First-principles data

Q: What does r²SCAN give for an In atom (bonded to 5 O; 2.79 Å from the defect) at interstitial H (charge -1; as H on metal; nearest metals In at 1.9 Å, In at 2.1 Å, In at 2.8 Å, In at 2.8 Å and Zn at 2.9 Å) in low-density amorphous structure of InGaZnO4 at 4.75 grams per cubic centimetre (remark: not checked against measurements; a learned potential made the glass; the structure isn't a minimum in HSE06; usually not the lowest form at this charge; without the cell's charged background, about 0.2 eV higher per unit of positive charge; with the core hole its sign may differ)?
A: The In 1s binding energy shift without final-state effects, relative to the In average in the defect-free film is -0.33 eV and the ΔEB(In 1s, initial state) with respect to the same site in the defect-free cell is -0.17 eV.